First-principles data

crystal	case	method	remark	result
Si-terminated TaSi₂(101̄2) with one Si atom in the surface plane replaced by Ni	relaxed Ni position: off-site	BEEF-vdW on rescaled rev-vdW-DF2 geometries	the same calculation in rev-vdW-DF2 missed its lab check on pure metals	substitutional defect formation energy E_f (μ_Ni from ferromagnetic bulk Ni, μ_Si from bulk Si) 1.29 eV; impurity segregation energy, E(this site) − E(same site type 4.2 Å deep) 0.27 eV
single Si-for-Ru substitution 1.3 Å under the terminating Al plane of RuAl(100)	-	r2SCAN+rVV10 on rescaled rev-vdW-DF2 geometries	the same calculation in rev-vdW-DF2 missed its lab check on pure metals	reaction energy ΔE for host + Si(s) → Si-substituted host + Ru(s) 1.54 eV; impurity segregation energy, E(this site) − E(same site type 4.3 Å deep) 0.92 eV
Ge substituting for one Ni atom 3.4 Å beneath the (100) surface of ferromagnetic Ni	-	RPBE on rescaled rev-vdW-DF2 geometries	the same calculation in rev-vdW-DF2 missed its lab check on pure metals	Ge-on-Ni substitutional formation energy E_form with chemical potentials from the elemental solids (Ni ferromagnetic) -0.76 eV; impurity segregation energy, E(this site) − E(same site type 5.2 Å deep) 0.03 eV
single Br dopant replacing a host atom 4.2 Å under the Ru(0001) surface	-	BEEF-vdW on rescaled rev-vdW-DF2 geometries	the same calculation in rev-vdW-DF2 missed its lab check on pure metals	E_f(Br_Ru) vs. HBr(g) − 0.5 H₂(g) and solid Ru 4.32 eV
single W-for-Ti substitution 1.3 Å under the terminating Al plane of Al₃Ti(110)	-	rev-vdW-DF2	this method missed its lab check on pure metals	reaction energy ΔE for host + W(s) → W-substituted host + Ti(s) 0.63 eV; impurity segregation energy, E(this site) − E(same site type 4.0 Å deep) -0.06 eV
Ni in place of one Mo atom in the top plane of the Mo(110) surface	-	rev-vdW-DF2	this method missed its lab check on pure metals	substitutional defect formation energy E_f (μ_Ni from ferromagnetic bulk Ni, μ_Mo from bulk Mo) -0.04 eV; impurity segregation energy, E(this site) − E(same site type 4.4 Å deep) -0.88 eV
Zn in place of one Ir atom 0.3 Å below the Al/Ir-terminated IrAl(110) surface	-	BEEF-vdW on rescaled rev-vdW-DF2 geometries	the same calculation in rev-vdW-DF2 missed its lab check on pure metals	reaction energy ΔE for host + Zn(s) → Zn-substituted host + Ir(s) 0.65 eV; impurity segregation energy, E(this site) − E(same site type 4.4 Å deep) -1.42 eV
one W atom filling a single Ni vacancy 4.0 Å beneath the Ni/Si-terminated (111) facet of NiSi	c > a > b cell setting	r2SCAN+rVV10 on rescaled rev-vdW-DF2 geometries	the same calculation in rev-vdW-DF2 missed its lab check on pure metals	W-on-Ni substitutional formation energy E_form with chemical potentials from the elemental solids (Ni ferromagnetic) 2.03 eV
Br in place of one N atom in the top plane of the TiN(100) surface	relaxed Br position: off-site	BEEF-vdW on rescaled rev-vdW-DF2 geometries	the same calculation in rev-vdW-DF2 missed its lab check on pure metals	substitution energy (Br taken from gaseous HBr minus ½ H2, N returned to gaseous NH3 minus 3/2 H2) -0.50 eV; impurity segregation energy, E(this site) − E(same site type 4.3 Å deep) -6.87 eV
single N dopant replacing a host atom 1.8 Å under the Rh(100) surface	relaxed N position: off-site	BEEF-vdW on rescaled rev-vdW-DF2 geometries	the same calculation in rev-vdW-DF2 missed its lab check on pure metals	E_subst for N replacing Rh, with μ(N) = E(NH₃, gas) − (3/2)E(H₂, gas) and μ(Rh) = E(solid Rh) per atom 1.69 eV; impurity segregation energy, E(this site) − E(same site type 3.7 Å deep) -1.96 eV
Zn_Si in NiSi₂(111) (Si termination, depth 3.0 Å)	-	BEEF-vdW on rescaled rev-vdW-DF2 geometries	the same calculation in rev-vdW-DF2 missed its lab check on pure metals	reaction energy ΔE for host + Zn(s) → Zn-substituted host + Si(s) -0.27 eV; impurity segregation energy, E(this site) − E(same site type 4.6 Å deep) 0.02 eV
one hafnium atom incorporated on the molybdenum sublattice of tetragonal MoSi₂ at 1.1 Å below the silicon-terminated (112) face	-	RPBE on rescaled rev-vdW-DF2 geometries	the same calculation in rev-vdW-DF2 missed its lab check on pure metals	reaction energy ΔE for host + Hf(s) → Hf-substituted host + Mo(s) 0.49 eV; impurity segregation energy, E(this site) − E(same site type 5.0 Å deep) -0.72 eV
copper replacing one aluminum atom in the outermost layer of the (111) surface of Al₃Sc terminated by aluminum and scandium	-	BEEF-vdW on rescaled rev-vdW-DF2 geometries	the same calculation in rev-vdW-DF2 missed its lab check on pure metals	reaction energy ΔE for host + Cu(s) → Cu-substituted host + Al(s) 0.50 eV; impurity segregation energy, E(this site) − E(same site type 4.9 Å deep) 0.22 eV
single Cl-for-Co substitution 0.7 Å under the terminating Si plane of CoSi₂(111)	-	rev-vdW-DF2	this method missed its lab check on pure metals; the thin clean slab is slightly more stable with its upper planes slid; metastable, as the impurity lies over 1 eV lower away from the site	substitutional defect formation energy E_f (Cl source: gaseous HCl − ½ H₂, Co sink: ferromagnetic solid Co) 2.81 eV; impurity segregation energy, E(this site) − E(same site type 3.8 Å deep) -0.88 eV
amorphous W₂N with one W atom replaced by Ga	site average	PBEsol on r2SCAN geometries	not checked against measurements; a learned potential made the glass	energy of substitution with Ga and W chemical potentials taken from the bulk elements -0.19 eV
O in place of one Si atom in the top plane of the Si-terminated C49-TiSi2(021) surface	axes a < c < b, O relaxes off the site	r2SCAN+rVV10 on rescaled rev-vdW-DF2 geometries	the same calculation in rev-vdW-DF2 missed its lab check on pure metals; the real surface would probably be partly covered by its own adatoms	substitution energy of O for Si (O referenced to gas-phase H₂O minus H₂, Si to solid Si) -1.24 eV; impurity segregation energy, E(this site) − E(same site type 5.4 Å deep) -2.81 eV